compound	space group	case	functional	remark	formation energy [eV per atom]	experiment
Mo-Ir-Rh-Co compound Mo4IrRhCo2	P4/mmm	-	r²SCAN	-	-0.03	-
Pb4SSe2Te	P4/mmm	-	SG4	-	-0.44	-
W-Cr compound W3Cr2	P4/mmm	-	SCAN	doubtful: it includes the strain energy of another functional's geometry	0.04	-
YSc3Sb3Te	Imma	-	OFR2	doubtful: it includes the strain energy of another functional's geometry	-1.16	-
Ni3Sn	I4/mmm	-	PET-OMat-S (machine-learned potential)	-	-0.16	Ni3Sn (MgCd3 type, P63/mmc): formation enthalpy -24.6 kcal/mol, or -0.267 eV/atom (298 K)
Ba3ZnAs2O	P4/mmm	-	HSE	-	-1.36	-
lanthanum palladium oxide (La4PdO8)	Cmmm	-	GGA-PBEsol	-	-2.73	-
tungsten niobium chromium nitride (WNb2Cr2N5)	Imm2	-	HSE	doubtful: it includes the strain energy of another functional's geometry	-0.67	-
Ta2PtSiGe	I4/m	-	N12	-	-0.51	-
Sn2SiSe3S	Cm	Cm ordered phase, 33% dissimilar pairs	HSE	-	-0.44	-
Hf-Pt-Au compound Hf4Pt3Au	Pm	-	r²SCAN	-	-1.05	-
NaLa2TlS4	P2/m	-	PET-OMat-S (machine-learned potential)	-	-1.69	-
AgBiTe2 (silver bismuth telluride)	P4/mmm	-	MS2	-	-0.04	-
BeAg2SiTe4	I-42m	-	mBEEF	-	-0.18	-
SrCaSCl2	P2/m	-	HSE	doubtful: it includes the strain energy of another functional's geometry	-2.44	-
CsTcF6	R-3m	-	r²SCAN	doubtful: a missing or small moment may come from starting with too little spin, or none	-2.50	-